{"compound": "TiTaN2 (titanium tantalum nitride)", "space_group": "P63/mmc, #194", "system": "(10-10) slab", "method": "PBEsol", "surface energy [J/m2]": 2.2}
{"compound": "Hf3Ti2SiO12", "space_group": "I41/a, #88", "method": "r²SCAN with the gap of HSE06, with independent particles", "highest principal long-wave refractive index": 2.16, "energy of the single oscillator that stands for its dispersion [eV]": 9.3}
{"compound": "Sc3C4 (scandium carbide)", "space_group": "P4/mnc, #128", "method": "r²SCAN", "density [g/cm³]": 3.47, "energy above competing phases [meV/atom]": 114, "cohesive energy [eV/atom]": 6.52, "states at Fermi level [per eV per atom]": 0.39}
{"compound": "BiFeO3 (bismuth iron oxide)", "space_group": "Pna21, #33", "method": "HSE06", "theoretical least direct gap [eV]": 3.61, "density [g/cm³]": 7.60, "energy above competing phases [meV/atom]": 13, "lab value": "BiFeO3 (R3c): density = 8.4 g/cm³"}